Calculated properties

Crystal, System, Method, Remark, Result
missing nitrogen atom with 2 added hydrogen atoms near the interface of SiO2 with the polar faces of GaN, "at a depth of 1.3 Å in GaN, measured from interface 1 between its Ga face (0001) and SiO2", r2SCAN, one site in one model; one charge is only metastable; the defect moves or rebonds away from this site; includes a wider rearrangement of the stack; its depth differs with its charge; the same calculation in HSE06 missed its lab check, defect transition level (+1/0) above EV of GaN 3.41 eV; defect transition level (+1/-1) above EV of GaN 2.58 eV
a Ga vacancy near the interface of pseudomorphic Al0.5Ga0.5N on GaN(0001), "3.5 Å into the Al0.5Ga0.5N from interface 2, the N face, (000-1), of GaN against Al0.5Ga0.5N, at a site bonded to 4 N", HISS, one site in one model; the same calculation in HSE06 missed its lab check, defect transition level (0/-1) above EV of GaN 1.50 eV; defect transition level (-1/-2) above EV of GaN 2.07 eV; defect transition level (-2/-3) above EV of GaN 2.49 eV
O interstitial defect near the Al2O3–GaN(0001) interface, "3.8 Å into the amorphous Al2O3 from interface 1, the Ga face, (0001), of GaN against Al2O3, bonded to 2 Al + 1 Ga at charge 0, bonded to 2 Al + 1 Ga at charge -2", HISS, one site in one model; a metastable level in HSE06; includes a wider rearrangement of the stack; the defect moves or rebonds away from this site; the same calculation in HSE06 missed its lab check, defect transition level (-1/-2) above EV of GaN 0.77 eV
O on N's site with added H near the interface of Si3N4 on the polar faces of GaN, "at a depth of 6.0 Å in GaN, measured from interface 2 between its N face (000-1) and Si3N4", TASK, one site in one model; one charge is only metastable; the same calculation in HSE06 missed its lab check, defect transition level (+2/+1) above EV of GaN 3.63 eV
Ga vacancy (V_Ga) near the heterojunction of pseudomorphic Al0.25Ga0.75N with GaN(0001), "interface 2: N-polar GaN(000-1) against Al0.25Ga0.75N, site 4.2 Å into GaN with 4 N neighbours", TASK, one site in one model; the same calculation in HSE06 missed its lab check, defect transition level (0/-1) above EV of GaN 0.88 eV; defect transition level (-1/-2) above EV of GaN 1.31 eV; defect transition level (-2/-3) above EV of GaN 1.74 eV
H interstitial defect near the Al2SiO5–GaN(0001) interface, "in a-Al2SiO5, 2.8 Å from interface 2 with the N face (000-1) of GaN, relaxed with 1 O bond(s) at charge +1 and 1 Al bond(s) at charge -1", HSE06, one site in one model; one charge is only metastable; its depth differs with its charge; this method missed its lab check, "defect transition level (+1/0) above EV of GaN 5.62 eV; E_CBM(GaN) − ε(+1/0) -2.41 eV; +1/0 trap level above the valence band edge of amorphous Al2SiO5 6.53 eV; Ec − E(+1/0), amorphous Al2SiO5 -0.81 eV; defect transition level (+1/-1) above EV of GaN 3.56 eV; E_CBM(GaN) − ε(+1/-1) -0.35 eV"
"•N≡Ga3 dangling bond with an added F, near the interface of HfO2 on GaN(0001)", "at a depth of 1.2 Å in GaN, measured from interface 2 between its N face (000-1) and HfO2", r2SCAN, one site in one model; one charge is only metastable; a lower structure may be missing; the passivant also bonds to other atoms; the passivant doesn't stay bonded at the defect; the defect moves or rebonds away from this site; the same calculation in HSE06 missed its lab check, defect transition level (0/-1) above EV of GaN -0.36 eV